Calculated properties

crystal & space group & functional & formation energy [eV per atom] \\
\hline
VSiC2 & P3m1, No. 156 & MACE-MPA-0 (machine-learned potential) & -0.06 \\